a-Ni-P-B (22 at.% P and 18 at.% B, balance Ni) was studied in DFT (r2SCAN) (remark: a learned potential made the glass), where its density equals 6.949 g/cm³, its mean coordination equals 10.1, its mean bond length equals 2.347 Å and its formation energy equals -0.270 eV/atom.

Within DFT (r2SCAN), a-Ni-N-Ti (26 at.% N and 6 at.% Ti, balance Ni) (remark: a learned potential made the glass) is found to have a density of 7.480 g/cm³, a mean coordination of 10.2, a mean bond length of 2.402 Å and a formation energy of -0.0389 eV/atom.